Simulation summary

ordered Cd0.5Zn0.5Se (space group No. 156), (11-20) slab, 4.1 Å film by LDA => electron affinity 3.59 eV
Mg2GeSiN4 (space group Pc), C substituting for N (site 4 of 4), 1 in 16 by r²SCAN => theoretical widest gap near the Fermi level 2.232 eV, theoretical gap between filled and empty levels 1.400 eV
BaMgSe2 (space group R-3m), P substituting for Se, 1 in 14 by PBE => lattice constant a 4.327 Å, lattice constant c 20.94 Å, mean distance from the doped site to its 3 nearest neighbours 2.791 Å, change in volume per atom -0.381 %
AsGePZn (space group No. 160), (11-20) slab, 8.0 Å film by PET-OMat-S (machine-learned potential) => surface energy 0.43 J/m2
beta-Ag2Te (space group No. 14), As-on-Te substitution (AsTe), 1 in 8 by r2SCAN+D4 => theoretical gap between filled and empty levels 0.000 eV
2H-S2Sn by LDA => electron effective mass 0.36 m_e
Pb2Pd (space group No. 140), (101) slab, 11.1 Å film by r²SCAN (remark: doubtful: it includes the strain energy of another functional's geometry) => surface energy 0.53 J/m2
NbO10Sb2V (space group No. 6) by PBEsol (remark: doubtful) => electron effective mass 0.59 m_e
Janus PtSSe (space group P3m1), sheet, 1 layer by PBE+D3(BJ) (remark: doubtful) => ionization potential 6.32 eV
AlInO3 (space group No. 194), N-on-O substitution (NO) (4-fold site), 1 in 18 by PBEsol => substitution energy 5.26 eV
InS (space group No. 12), sheet, 1 layer by r2SCAN+D4 => ionization potential 5.98 eV
ordered Ge0.625Si0.375 (space group No. 160), neutral Si vacancy defect (VSi) (site 3 of 3), 32-atom cell by r²SCAN => theoretical gap between filled and empty levels 0.000 eV
ordered K0.5Rb0.5Au (space group No. 225) by PBE+D3 => formation energy -0.15 eV/atom
AlInO6Sc2 (space group No. 146) by MACE-MPA-0 (machine-learned potential) => volume 11.4 Å³/atom
Co2Fe3Ni2W (space group No. 35) by PBEsol => mean distance from Fe to its 12 nearest neighbours 2.498 Å
monoclinic P2W, (100) slab, 11.2 Å film by PBE => work function 4.68 eV
Mo2ReS8W (space group No. 25), In-on-Mo substitution (InMo) (site 1 of 2), 1 in 4 by PBE+D3(BJ) (remark: doubtful) => density of states within about 0.4 eV of the Fermi level 0.189 states/eV per atom
Sn3Y (space group No. 221), (111) slab, 5.3 Å film by LDA => work function 4.13 eV
ordered PbSe0.5Te0.5 (space group No. 8) by PBEsol => volume 30.8 Å³/atom
cristobalite-like GeSe2 (space group I-42d), (110) surface, 8.2 Å film by HSE06@PBE => theoretical band gap 2.37 eV [measured: bulk GeSe2 (amorphous): optical gap 2.25 eV]
CdCl2 (space group No. 166), sheet, 3 layers by LDA => ionization potential 7.95 eV
Cl12Cs4GeSn (space group No. 166) by PW91 (remark: doubtful: it includes the strain energy of another functional's geometry) => formation energy -1.52 eV/atom
InLi4Na2Sb (space group No. 166), neutral In vacancy defect (VIn), 32-atom cell, from the pure elements by PBEsol (remark: doubtful) => formation energy 1.02 eV
AsBrMo (space group No. 160), sheet, 4 layers by PBE+D3(BJ) (remark: doubtful) => work function 5.72 eV